Simulation summary

[r2SCAN+rVV10] trigonal HfTiSSe3 (P3m1): near-Fermi-level density of states (DOS, window half-width ≈ 0.4 eV) = 0.138 states/eV per atom
[SevenNet-0 (machine-learned potential)] orthorhombic Li4Ag4SO3 (Imm2): VRH shear modulus G = 10.41 GPa, E_VRH = 29.16 GPa, largest normal-mode wavenumber at the simulation cell's Brillouin-zone center = 555.4 cm^-1, mixing enthalpy with respect to I4/mmm LiAgO and I4/mmm LiAgS = 52.18 meV atom⁻¹, Poisson's ratio ν_H in the Hill approximation = 0.400, polycrystalline longitudinal sound velocity = 3.684 km s⁻¹
[DFT (LDA)] rhombohedral In2Ga2AlP5(11-20) surface (R3m), 8.0 Å film (remark: doubtful: it includes the strain energy of another functional's geometry): surface energy = 0.83 J/m2
[DFT-PBEsol] monoclinic SnHf2SiO8 (Pm): volume = 11.2 Å3/atom
[DFT-PBEsol] hexagonal TiPdGe(10-10) surface (P-62m), 13.2 Å film: surface energy = 1.83 J/m2
[DFT-PBEsol] BN, (110) slab, about 8 Å thick, with In for the outermost B: near-Fermi-level density of states (DOS, window half-width ≈ 0.2 eV) = 0.261 states/eV per atom
[PET-MAD-S 1.6 (machine-learned potential)] hexagonal TiMo3S8 (P-6m2), neutral sulfur vacancy defect (site 4 of 4), 36-atom cell, from the pure elements (remark: doubtful: it includes the strain energy of another functional's geometry): defect formation energy = 2.86 eV
[DFT-PBEsol] trigonal PdNi (P-3m1): a-axis lattice constant = 2.646 angstrom, c lattice constant = 8.401 angstrom, volumetric mass density = 10.77 g/cm3, average distance from each atom to its closest neighbor = 2.499 angstrom, minimum interatomic distance = 2.402 angstrom
[PET-MAD-S 1.6 (machine-learned potential)] CaHfIrZn (F-43m): lowest optical phonon frequency at Γ (imaginary shown as negative) = 75.12 cm^-1
[PBE+D3(BJ)] BiSbTe3 (R-3m), sheet, 1 layer: cleaving energy = 0.47 J/m2
[LAK] trigonal TiTaWN3 (P3m1), neutral antisite tungsten on the titanium sublattice, 24-atom cell: near-Fermi-level density of states (DOS, window half-width ≈ 0.4 eV) = 0.195 states/eV per atom
[vdW-DF-C09] trigonal AlBN2 (P3m1), lead-on-aluminum substitution, 1 in 9: total magnetization of the cell = 1 μ_B, maximum spin magnetic moment on a single atom = 0.321 μ_B